Within r2SCAN, Ge1 Ni2 Sr2 [C2/c] is found to have a nearest neighbours (Ni–Ge) of 2.40 Å and a nearest neighbours (Sr–Ni) of 3.06 Å. Cu1 Ni3 Si2 Sr2 [P3m1] was studied in r2SCAN, where its nearest neighbours (Ni–Si) equals 2.34 Å, its nearest neighbours (Cu–Si) equals 2.38 Å and its nearest neighbours (Sr–Ni) equals 2.92 Å. Within r2SCAN+U, FeTaO4 [Pna21] is found to have a nearest neighbours (Ta–O) of 1.91 Å and a nearest neighbours (Fe–O) of 1.92 Å. Cu4 Mg1 Sr1 [F-43m] was studied in r2SCAN, where its nearest neighbours (Cu–Cu) equals 2.55 Å, its nearest neighbours (Mg–Cu) equals 3.04 Å and its nearest neighbours (Sr–Cu) equals 3.05 Å. Within r2SCAN+rVV10, Ag1 Cl6 Cs2 Y1 [Fm-3m] is found to have a nearest neighbours (Y–Cl) of 2.62 Å, a nearest neighbours (Ag–Cl) of 2.70 Å and a nearest neighbours (Cs–Cl) of 3.76 Å. C8H13CdCl2N5O4 [P-1] was studied in r2SCAN+rVV10, where its nearest neighbours (H–Cl) equals 2.56 Å. Within r2SCAN+rVV10, Sr3CaSb2S [Immm] is found to have a nearest neighbours (Ca–S) of 2.60 Å, a nearest neighbours (Sr–S) of 2.70 Å and a nearest neighbours (Sr–Sb) of 3.29 Å. Within r2SCAN, Co1 In1 Sc1 [Cmcm] is found to have a nearest neighbours (Sc–Co) of 2.65 Å and a nearest neighbours (Co–In) of 2.66 Å. In4 Ir2 Zn1 [R-3m] was studied in r2SCAN, where its nearest neighbours (Ir–Zn) equals 2.46 Å and its nearest neighbours (Ir–In) equals 2.70 Å. Within r2SCAN, Ga1 Ir3 Sc2 [P-3m1] is found to have a nearest neighbours (Ir–Ga) of 2.67 Å and a nearest neighbours (Sc–Ir) of 2.67 Å. Within r2SCAN, Ga2 Rh3 Y1 [P6/mmm] is found to have a nearest neighbours (Rh–Ga) of 2.48 Å and a nearest neighbours (Y–Ga) of 3.21 Å. Within r2SCAN, Ca1 Ir3 Sn2 [P6/mmm] is found to have a nearest neighbours (Ir–Sn) of 2.65 Å and a nearest neighbours (Ca–Sn) of 3.33 Å. Br3 I1 Np1 [Pmma] was studied in r2SCAN+rVV10, where its nearest neighbours (Np–Br) equals 2.65 Å and its nearest neighbours (Np–I) equals 2.89 Å. C12H13N3O4 [Cc] was studied in r2SCAN+rVV10, where its nearest neighbours (H–O) equals 0.99 Å, its nearest neighbours (H–N) equals 1.02 Å, its nearest neighbours (C–H) equals 1.08 Å, its nearest neighbours (O–N) equals 1.24 Å, its nearest neighbours (C–N) equals 1.33 Å and its nearest neighbours (C–O) equals 1.35 Å. Within r2SCAN, MgPd3As2 [C2/m] is found to have a nearest neighbours (Pd–As) of 2.40 Å, a nearest neighbours (Mg–Pd) of 2.79 Å and a nearest neighbours (Mg–As) of 2.93 Å. Within r2SCAN, Al1 F1 O6 P2 [C2/c] is found to have a nearest neighbours (P–O) of 1.48 Å, a nearest neighbours (Al–O) of 1.84 Å and a nearest neighbours (Al–F) of 2.07 Å. Ca1 Ni12 P6 [R-3m] was studied in r2SCAN, where its nearest neighbours (Ni–P) equals 2.19 Å and its nearest neighbours (Ca–P) equals 3.34 Å. CmBr2Cl [Pm] was studied in r2SCAN+rVV10, where its nearest neighbours (Cm–Cl) equals 2.84 Å and its nearest neighbours (Cm–Br) equals 2.98 Å. Li5CrI8 [Cmmm] was studied in r2SCAN+U+rVV10, where its nearest neighbours (Cr–I) equals 2.77 Å and its nearest neighbours (Li–I) equals 2.88 Å. Mn4AlSiC2 [P-6m2] was studied in r2SCAN, where its nearest neighbours (Mn–C) equals 1.96 Å, its nearest neighbours (Mn–Si) equals 2.51 Å and its nearest neighbours (Mn–Al) equals 2.67 Å. Within r2SCAN+rVV10, Ce1 Sb1 Sc1 [I4/mmm] is found to have a nearest neighbours (Sc–Sb) of 3.05 Å and a nearest neighbours (Ce–Sb) of 3.28 Å. As1 Rh1 Zr2 [Amm2] was studied in r2SCAN, where its nearest neighbours (Rh–As) equals 2.64 Å and its nearest neighbours (Zr–Rh) equals 2.76 Å. Within r2SCAN, As2 Ni1 Pd1 Sr1 [I-4m2] is found to have a nearest neighbours (Ni–As) of 2.47 Å, a nearest neighbours (Pd–As) of 2.47 Å and a nearest neighbours (Sr–As) of 3.31 Å. Within r2SCAN+rVV10, (C8H6O4)(C4H4N2) [P-1] is found to have a nearest neighbours (H–O) of 1.02 Å, a nearest neighbours (C–H) of 1.08 Å, a nearest neighbours (C–O) of 1.22 Å, a nearest neighbours (C–N) of 1.33 Å and a nearest neighbours (C–C) of 1.38 Å.